1. Rb4AgFeF8 (C2/m): SevenNet-l3i5 (machine-learned potential) (remark: not the ground state) G_Hill 12.05 GPa, VRH-averaged elastic modulus E 31.42 GPa
2. antifluorite K2O (Fm-3m): PET-OMAD-S (machine-learned potential) G_Hill 12.57 GPa, VRH-averaged elastic modulus E 33.16 GPa, c11 63.12 GPa, c12 14.27 GPa, c44 7.78 GPa, νH 0.319
3. Li7NbO6 (R3): PET-OMAD-S (machine-learned potential) G_Hill 59.80 GPa, VRH-averaged elastic modulus E 148.2 GPa, c11 162.2 GPa, c12 54.79 GPa, c13 61.79 GPa, c33 173.5 GPa
4. PbSnNb2O6 (P4/mmm): MACE-MPA-0 (machine-learned potential) G_Hill 45.13 GPa, VRH-averaged elastic modulus E 125.2 GPa, c11 279.9 GPa, c12 136.6 GPa, c13 137.9 GPa, c33 276.8 GPa
5. Zr2Ta3N5 (I4/mmm): PET-OMat-S (machine-learned potential) G_Hill 79.12 GPa, VRH-averaged elastic modulus E 216.2 GPa, c11 386.6 GPa, c12 292.7 GPa, c13 158.9 GPa, c33 438.5 GPa
6. Gd2YO2 (I4/mmm): MACE-MPA-0 (machine-learned potential) G_Hill 26.93 GPa, VRH-averaged elastic modulus E 70.29 GPa, c11 105.7 GPa, c12 41.83 GPa, c13 39.21 GPa, c33 90.17 GPa
7. VNiSi (F-43m): PET-OMat-S (machine-learned potential) G_Hill 72.45 GPa, VRH-averaged elastic modulus E 188.5 GPa, c11 237.7 GPa, c12 118.1 GPa, c44 82.32 GPa, νH 0.301
8. Hf3NbC2N2 (Cm): PET-MAD-S 1.6 (machine-learned potential) G_Hill 152.8 GPa, VRH-averaged elastic modulus E 373.6 GPa, νH 0.222, polycrystalline longitudinal elastic wave velocity vl 5.990 km/s, transverse wave speed cT in a polycrystalline solid 3.579 km/s, Debye characteristic temperature from elastic data 517.4 K
9. MgLiSn (F-43m): PET-OMAD-S (machine-learned potential) G_Hill 11.99 GPa, VRH-averaged elastic modulus E 32.32 GPa, c11 51.53 GPa, c12 27.47 GPa, c44 11.96 GPa, νH 0.348
10. ordered Rb0.5K0.5MgF3 (Fm-3m): vdW-DF2 G_Hill 44.38 GPa, VRH-averaged elastic modulus E 109.5 GPa, c11 119.9 GPa, c12 43.09 GPa, c44 48.89 GPa
11. ordered In0.5Ga0.5As0.5Sb0.5 (Pmm2): PBEsol G_Hill 27.62 GPa, VRH-averaged elastic modulus E 70.56 GPa, νH 0.278, theoretical Vickers hardness (Hv, empirical model) 4.170 GPa, polycrystalline longitudinal elastic wave velocity vl 4.012 km/s, transverse wave speed cT in a polycrystalline solid 2.226 km/s
12. ScAl3O6 (R3): rigid-ion Morse (force field) G_Hill 111.8 GPa, VRH-averaged elastic modulus E 291.7 GPa, c11 441.9 GPa, c12 183.0 GPa, c13 145.0 GPa, c33 413.8 GPa
13. RePt2Ni (P4/mmm): PET-OMat-S (machine-learned potential) G_Hill 77.86 GPa, VRH-averaged elastic modulus E 213.9 GPa, c11 333.9 GPa, c12 266.5 GPa, c13 239.7 GPa, c33 379.5 GPa
14. ordered Ca0.5Sr0.5ZrO3 (P4/mmm): rigid-ion Morse (force field) G_Hill 98.65 GPa, VRH-averaged elastic modulus E 251.0 GPa, c11 414.9 GPa, c12 68.58 GPa, c13 67.54 GPa, c33 415.5 GPa
15. SrBaHf2O6 (P4/mmm), on the lattice of SrPbHf2O6: PBEsol G_Hill 110.8 GPa, VRH-averaged elastic modulus E 277.9 GPa, c11 389.2 GPa, c12 89.54 GPa, c13 87.11 GPa
16. otavite (CdCO3) (R-3c): PBE+U G_Hill 34.28 GPa, VRH-averaged elastic modulus E 92.26 GPa, c11 184.2 GPa, c12 94.04 GPa, c13 77.75 GPa